DFT results

| formula | space group | system | theory | result |
|---|---|---|---|---|
| α-NbPd3 | - | Al-for-Pd substitution (Al_Pd) (site 2 of 2), sublattice concentration 1/27 | r2SCAN | near-Fermi-level density of states (DOS, window half-width ≈ 0.4 eV) 0.522 states/eV per atom |
| CaPd4In2Sn | R-3m, #166 | Ge-for-Sn substitution (Ge_Sn), 14.3% Ge-doped | r2SCAN | near-Fermi-level density of states (DOS, window half-width ≈ 0.4 eV) 0.319 states/eV per atom |
| 1T-VTe2 | - | - | r2SCAN+D3(BJ) | near-Fermi-level density of states (DOS, window half-width ≈ 0.4 eV) 0.711 states/eV per atom; spin polarization P close to the Fermi level 71.53 %; largest atomic spin magnetic moment 1.649 Bohr magnetons |
| Sc3InO2 | Pmmn | neutral In-on-Sc antisite (12-fold site), 24-atom cell | r2SCAN+rVV10 | near-Fermi-level density of states (DOS, window half-width ≈ 0.4 eV) 0.287 states/eV per atom |